Computed values

According to DFT (LDA), PbMgSnTe3 in Imm2 has an average volume per atom of 29 Å^3/atom.